formula	case	theory	remark	substitution energy (against bulk Mg and bulk W) [eV]
Mg_W substitutional defect in amorphous W2N	mean over sites	RPBE on r2SCAN geometries	not checked against measurements; a learned potential made the glass	0.53